interstitial H near the interface of Al2O3 on GaN(0001), 5.1 Å into the amorphous Al2O3 from interface 1, the Ga face, (0001), of GaN against Al2O3, bonded to 1 O at charge +1, bonded to 1 Al at charge -1 by r2SCAN (remark: one site in one model; one charge is only metastable; includes a wider rearrangement of the stack; the H stays a proton, with its electrons on the stack's own atoms; the same calculation in HSE06 missed its lab check) → (+1/0) charge transition level above the VBM of GaN 4.37 eV